Computed values

* amorphous InGaZnO<sub>4</sub>, O atom (bonded to 1 In and 2 Zn; 3.40 Å from the defect) at an O vacancy (charge 0; the missing O was bonded to 2 In and 1 Zn; nearest metals Zn at 1.7 Å, In at 1.8 Å, In at 2.2 Å, Zn at 2.7 Å and Zn at 3.1 Å): r²SCAN (remark: not checked against measurements; a learned potential made the glass; with the core hole its sign may differ) initial-state O 1s binding-energy shift (relative to its element's mean in the defect-free film) -0.60 eV, initial-state O 1s binding-energy shift (relative to the same atom without the defect) -0.04 eV